Computed values

When Pb2Cs2STe2 in C2/m, no. 12 is calculated with PBEsol (remark: without LO-TO splitting), the maximum zone-center phonon frequency (no LO-TO splitting) is 238 cm⁻¹.